A surface Ga atom (bonded to 3 N, and to F of the adsorbate; 0.1 Å above the adsorbate-free surface's top heavy atom) beside reacted NF3 (split into N2 (with N from the slab, on Ga) and 3 × F (on Ga)) on pristine GaN(10-10) (θ = 1.01 nm⁻²) was studied in r2SCAN ΔSCF on r2SCAN+rVV10 geometries (remark: its lab check passed, but had no case like this; its calibration, in a metal, may not carry over; other products may be lower), where its Ga 2p3/2 binding energy (referenced to the vacuum level of the adsorbate-free surface, calibrated to one measured line) equals 1121.31 eV.